With HSE06, we obtain for Ta4Ir5 (I4/mmm) a volume of 15.7 Å³/atom.
Calculations on a neutral vacancy on the nitrogen sublattice (site 4 of 6) in triclinic TiNb2V3N6 (P1, no. 1) (36-atom cell) with HSE06 yield a density of states within about 0.4 eV of the Fermi level of 0.377 states/eV per atom.